Computed values

Q: What does PBE0-D3(BJ)//ωB97X-D3(BJ) give for the electron-induced dipolar dissociation of gaseous GaH2(PH3) into H⁻ and GaH(PH3)⁺ (remark: not checked against measurements)?
A: The 0 K thermochemical threshold energy is 8.56 eV.